Computed values

| formula | space group | case | theory | remark | result |
|---|---|---|---|---|---|
| amorphous Ta$_{2}$O$_{5}$ with 4.7 OH/nm² | - | bis(cyclopentadienyl)ruthenium adsorbed, 1.27 nm² cell | r²SCAN+rVV10 | not checked against measurements; one patch of a glass that a learned potential made; the slab has a lower form | molecular adsorption energy (negative if bound) -1.15 eV |
| monoclinic zirconia | - | C at the O position (C$_{O}$), charge +3, spin 1/2, on the O site with 3 Zr at a mean 2.09 Å, about C1 symmetry, nucleus: Zr with 6 O at 2.06 to 2.21 Å and 1 C at 2.33 Å, 2.33 Å from the atom with the most spin | r²SCAN on HSE06 geometries | the isotropic part is numerically unsure by about 3 MHz; the isotropic part lacks core polarization; in a test radical the isotropic part was over 25% off the all-electron value | ⁹¹Zr isotropic hyperfine coupling constant -4.06 MHz |
| gas-phase reaction GeMe3(iBu) → GeHMe3 + Me2C=CH2 | - | - | ωB97M(2)//PBE0-D3(BJ) | not checked against measurements | enthalpy change of the reaction at 298 K 97.7 kJ/mol |
| Cu atom dissolved interstitially in amorphous Si$_{3}$N$_{4}$ | - | mean over cells' lowest sites | DD-PBE0 on r²SCAN geometries | not checked against measurements; a learned potential made the glass; the guest binds to a flaw of the glass in some cells; a charge between them is left out, as it didn't stay on the guest | (+1/−1) level relative to the valence band maximum 2.90 eV |
| electron-induced dipolar dissociation of gaseous SiClI$_{2}$ into I⁻ and SiClI⁺ | - | - | ωB97M-V//ωB97X-D3(BJ) | not checked against measurements | thermodynamic threshold (T = 0 K) 7.49 eV |
| a-InGaZnO (In:Ga:Zn = 1:1:4) | - | O atom (of a hydroxyl; neighbours In at 2.27 Å (which has 6 O), In at 2.32 Å (6 O), In at 2.44 Å (5 O); H at 1.004 Å; 1.0 Å from the defect) at interstitial H (charge -1; as a hydroxyl; nearest metals Ga at 2.5 Å, In at 2.5 Å, In at 2.6 Å, In at 2.7 Å and Zn at 2.8 Å) | r²SCAN ΔSCF | a learned potential made the glass; it may ionize in a larger cell; metals trap two of the electrons, and in HSE06 such forms are almost never as stable as charge +1; includes a lasting rearrangement of the glass; without the cell's charged background, about 0.2 eV higher per unit of positive charge | O 1s chemical shift in binding energy, referenced to the average of all O sites in the defect-free film 0.50 eV |
| single In atom on freestanding pristine monolayer GaS | - | where it lands | r²SCAN+rVV10 | this method missed its lab check | magnitude of z relative to the sheet midplane 4.50 Å |
| transition state in the aqueous cleavage of the Ge-H bond of GeH(GeH3)2-H (a cluster model of germanium) by F⁻ | - | 3 further explicit waters, etchant at 1 mol/L, direct path with no adduct; at this point: Ge-F forms, Ge-H breaks and H transfer | ωB97M-V/SMD//B3LYP-D4 | - | bond order (Wiberg) of the Ge–H linkage to the departing fragment 0.21; IAO partial charge of the central Ge 0.53 e; leaving-hydrogen IAO charge -0.25 e; WBI of the forming Ge–F bond 0.45 |
| gas-phase reaction HfCl3(NHMe) → HfCl3 + NHMe | - | - | PBE0-D3(BJ) | not checked against measurements | BDE at 298 K 408.8 kJ/mol; ΔS(298 K, 1 bar) for the reaction 165 J/(mol K) |
| RP-phase Ba$_{3}$Zr$_{2}$O$_{7}$ | - | stress-free, space group Cmcm, the ideal Ruddlesden-Popper cell's axes a ≤ b | PBEsol | the same calculation in r2SCAN+rVV10 missed its lab check; functionals give different space groups | polar soft-mode frequency ω$_{SM}$ along a 94 cm^-1; b-axis soft-mode frequency 94 cm^-1; soft-mode frequency along the c axis 125 cm^-1; fractional soft-mode contribution to ε$_{ion}$ along a 0.29; soft-mode dielectric strength normalised to the sum over all polar phonons (E ∥ b) 0.29; fractional soft-mode contribution to ε$_{ion}$ along c 0.12 |
| the gas-phase dissociation C5Me5H → C10H15 (SMILES [CH2]C1=C(C)C(C)C(C)=C1C) + H | - | parent molecule: pentamethylcyclopentadiene | ωB97M-V//ωB97X-D3(BJ) | not checked against measurements | ΔE$_{diss}$(0 K) 3.62 eV |
| gas-phase dissociation SnCl2(NCMe)⁻ (in loosely held pieces) → SnCl(NCMe) + Cl⁻ | - | NCMe: acetonitrile | ωB97M-V//ωB97X-D3(BJ) | not checked against measurements | dissociation energy (T = 0 K) 1.99 eV |
| O interstitial in an amorphous Ga-Zn mixed oxide (Ga:Zn = 2:1 by moles of metal) | - | at a site where it rests at charge 0 as a peroxide ion, with O bonded to Ga at 2.04 Å, Ga at 2.21 Å, and O bonded to Zn at 1.94 Å, Ga at 2.03 Å | HSE06 | a learned potential made the glass; not checked against measurements, and a related check on crystals missed; the RPA puts such levels lower in energy; one site in one model | (0/−2) level's depth below the conduction band minimum 1.73 eV |
| amorphous Ga2O3 | - | O atom (bonded to 3 Ga at 1.79 to 1.93 Å), defect-free, quenched sample 2 | HSE06 on r²SCAN geometries | such values missed their lab check; a learned potential made the glass | ¹⁷O quadrupole coupling constant (C_Q) 4.68 MHz |
| a-InGaZnO$_{4}$ (cooling rate 3 K/ps) | - | Ga atom (neighbours O at 1.83, 1.91, 1.91, 1.99 and 2.13 Å; H at 2.13 Å; nearest metal Ga at 2.89 Å; 2.13 Å from the defect) at interstitial H (charge 0; as H on metal; nearest metals In at 2.0 Å, Ga at 2.1 Å, Ga at 2.7 Å, Ga at 2.7 Å and In at 2.8 Å) | r2SCAN | a learned potential made the glass; the structure isn't a minimum in HSE06; this form is never the stable one in HSE06 | s-projected atomic spin population (PAW sphere) -0.004 electrons; on-site p spin magnetisation within the PAW radius -0.005 electrons; on-site d spin population (PAW sphere) 0.007 electrons |
| methylated a-SiO$_{2}$ representing SiOCH, with surface densities of 2.8 nm⁻² for Si-CH$_{3}$ and 1.4 nm⁻² for OH | - | full inhibitor layer of benzotriazole (bound by benzotriazole + OH* → C6H4N3* + H2O), 1.45 nm² cell, 0.7 molecules per nm² | r²SCAN+rVV10 | another form might fill its gaps; one patch of a glass that a learned potential made; the full layer is unfavourable at 200 °C and 100 Pa; the slab may have a lower form; this layer may not form | vacuum-aligned highest occupied level of the slab -5.94 eV; conduction-band edge of the slab with respect to the vacuum level -2.41 eV |
| alpha-alumina | R$\bar{3}$c | O vacancy paired with the O vacancy (V$_{O}$–V$_{O}$), charge -1, spin 1/2, about Ci symmetry, nucleus: Al with 5 O at 1.88 to 1.98 Å, 2.86 Å from the atom with the most spin, mean of 2 alike | HSE06 | the isotropic part lacks core polarization | ²⁷Al Fermi contact coupling A$_{iso}$ 43.9 MHz; ²⁷Al anisotropic hyperfine constant b (A∥ = a + 2b) 2.30 MHz |
| the first transition state in the aqueous cleavage of the Si-N bond of Si(OH)3-NHSi(OH)3 (a cluster model of silicon nitride) by HF2⁻ | - | 3 further explicit waters, etchant at 1 mol/L, associative path; at this point: Si-F forms | B3LYP-D4/C-PCM | - | Si-N bond distance (bond to the leaving group) 1.837 Å; modulus of the imaginary frequency ω$_{i}$ 191 cm^-1; length of the forming Si–F bond 2.251 Å; attack angle relative to the bond to the leaving group 78 deg |
| the reaction SiCl3CH3* → CH3* + SiCl3* on Si-terminated ZrSi2(021) (axes c < a < b) | - | - | rev-vdW-DF2 | - | d$_{TS}$(C-Si), breaking bond 2.38 Å; magnitude of the imaginary frequency at the transition state in the rigid-slab approximation 482 cm^-1; net atomic Bader charges summed over the adsorbate in the transition state -0.56 e; ZPE(TS) − ZPE(reactant state) -0.08 eV |
| bare W(110) | - | surface W atom (bonded to 10 W, and to B and 2 Cl of the adsorbate; 0.2 Å above the adsorbate-free surface's top heavy atom) beside reacted BCl3 (split into BCl (on W) and 2 × Cl (on W)), coverage 0.88 per nm² | RPBE ΔSCF on r²SCAN+rVV10 geometries | its lab check passed, but had no case like this; other products may be lower | BE(W 4f7/2) relative to the Fermi edge with single-line experimental calibration 31.51 eV; XPS chemical shift of W 4f7/2 from the substrate component 0.11 eV |
| wurtzite AlN with In on 8.33% of the cation sites | - | (0001) film at -1% biaxial strain, one quasi-random Al44In4N48 cell, uniform polarization reversal through the layered hexagonal structure | LDA | not checked against measurements | switching barrier E$_{b}$ 532.4 meV per formula unit; energy difference between the reversed and initial states at fixed dopant positions 0.0 meV per formula unit; half of the polarisation reversal 2P_s along the c-axis 138.9 μC/cm² |
| an isolated pair of neutral Tc and Hf atoms | - | lowest electronic state found, relative to the separate atoms | scalar-relativistic ωB97M-V | not checked against measurements; lacks spin-orbit coupling, which matters here | pair interaction energy at an interatomic distance of 1.1 Å 123.3 eV; pair interaction energy at an interatomic distance of 1.2 Å 72.74 eV; pair interaction energy at an interatomic distance of 1.3 Å 41.92 eV; pair interaction energy at an interatomic distance of 1.4 Å 22.98 eV; pair interaction energy at an interatomic distance of 1.5 Å 11.44 eV; pair interaction energy at an interatomic distance of 1.6 Å 4.661 eV |
| Zn-Ti co-doped wurtzite GaN with 16.7% Zn and 16.7% Ti on the cation sites | - | (0001) film at 0% biaxial strain, one quasi-random Ga32Zn8Ti8N48 cell | PBEsol | the same calculation in r2SCAN+rVV10 missed its lab check | ε$_{xx}$^∞ (x ⊥ c) 6.77; ε$_{∞}$,∥ 7.07 |
| Cl-precovered Rh(111) (6.0 × 10¹⁴ Cl cm⁻²): O$_{2}$* → 2 O* | - | 1.01 nm² cell | RPBE//rev-vdW-DF2 | any barrier to entering the layer is left out | apparent activation energy relative to the gas-phase reactant -0.12 eV |
| the gas-phase ligand exchange IrCp(CO)2 + AlH3 → IrH(CO)2 + AlH2Cp | - | - | CCSD(T)//ωB97X-D3(BJ) | not checked against measurements | ΔH of reaction at 298 K 137.8 kJ/mol |
| electron-induced dipolar dissociation of gaseous PO(OH)$_{2}$ into O⁻ and P(OH)$_{2}$⁺ | - | - | CCSD(T)//ωB97X-D3(BJ) | not checked against measurements | thermodynamic threshold (T = 0 K) 11.11 eV |
| the transition state of the gas-phase ligand exchange InCl3 + Si2H6 → InHCl2 + SiH3SiH2Cl | - | singlet path | ωB97X-D3(BJ) | - | breaking indium–chlorine bond distance 2.45 Å; Mayer bond order for the In-Cl bond being cleaved 0.55; breaking silicon–hydrogen bond distance 1.76 Å; Mayer bond order for the Si-H bond being cleaved 0.44; length of the forming In–H bond 1.82 Å; forming-bond In-H Mayer BO 0.48 |
| Li (single atom) / free-standing pristine 1L 1H-MoSe$_{2}$ | - | - | rev-vdW-DF2 on r²SCAN+rVV10 geometries | not checked against measurements | ΔE‡ for passage through the sheet, relative to the landing site 2.84 eV |
| single neon atom on an unsupported h-BN monolayer missing one boron atom | - | in its physisorption well | rev-vdW-DF2 on r²SCAN+rVV10 geometries | - | total m$_{spin}$ 1 μB; size of the largest atomic moment that opposes the main one (in its PAW sphere) 0.38 μB; size of the largest atomic moment (in its PAW sphere) 0.52 μB |
| amorphous TiO$_{2}$ with 4.1 OH/nm² | - | reaction C2H3O2* + H2 → AcOH + H* at a full inhibitor layer of acetic acid (bound by AcOH + OH* → C2H3O2* + H2O; 4.1 per nm²), 1.46 nm² cell, gas at 10 Pa | transition-state theory on optB88-vdW//r²SCAN+rVV10 | r2SCAN+rVV10 missed its lab check on layers' densities and losses; a higher saddle may lie on the way; one patch of a glass that a learned potential made; the loss may only thin the layer | log10 of the net rate per site in s⁻¹ at 150 °C, for this reaction in the absence of competing ones -21.2; log10 of the net rate per site in s⁻¹ at 250 °C, for this reaction in the absence of competing ones -15.7; log10 of the net rate per site in s⁻¹ at 350 °C, for this reaction in the absence of competing ones -11.9; log10 of the net rate per site in s⁻¹ at 450 °C, for this reaction in the absence of competing ones -9.3 |
| amorphous Si3N4 with 4.3 NH2 and 4.3 NH per nm² | - | reaction C5HF6O2* + H* → Hhfac at a full inhibitor layer of hexafluoroacetylacetone (enol) (bound by Hhfac + NH2* → C5HO2F6* + NH3; 1.7 per nm²), 1.16 nm² cell | transition-state theory on ωB97M-V//r²SCAN+rVV10 | r2SCAN+rVV10 missed its lab check on layers' densities and losses; its edge-sharing tetrahedra may be unusually reactive; one patch of a glass that a learned potential made; the slab has a lower form | Arrhenius activation energy of the forward reaction at 250 °C 3.91 eV; common logarithm of the forward-reaction rate coefficient in s⁻¹ at 250 °C -24.4; log10 of the reverse rate constant in s⁻¹ at 250 °C 8.8; E$_{a}$ for desorption of the gaseous product (Arrhenius, 250 °C) 0.76 eV; log10 k$_{des}$ (k$_{des}$ in s⁻¹) for the gaseous product at 250 °C 10.2 |
| a-InGaZnO (In:Ga:Zn = 4:2:3) | - | H atom (neighbours Zn at 1.72 Å (which has 4 O), In at 2.38 Å (5 O); nearest O at 2.33 and 2.63 Å) with the most spin in its sphere at interstitial H (charge 0; as H on metal; nearest metals Zn at 1.7 Å, In at 2.4 Å, Zn at 3.0 Å, In at 3.2 Å and Zn at 3.2 Å) | r2SCAN | a learned potential made the glass; the structure isn't a minimum in HSE06; this form is never the stable one in HSE06 | one-third of the trace of the ¹H hyperfine tensor 849 MHz; principal ¹H hyperfine coupling constant of least magnitude 847 MHz; ¹H hyperfine interaction along the principal axis of second-strongest coupling 849 MHz; largest-magnitude principal value of the ¹H hyperfine tensor 852 MHz |